DFT results

| Formula | Space group | Case | Functional | IP [eV] |
|---|---|---|---|---|
| TiSn2O4 | P42/mbc | (111) surface, ending in O over O (out of SnO), Sn (out of SnO) and Sn, from the bulk band edges | r2SCAN | 4.99 |
| La4 O4 Se3(100) surface | No. 38 | outermost layer a half-occupied layer of LaOSe, subsurface LaO, from the bulk band edges | r2SCAN | 4.69 |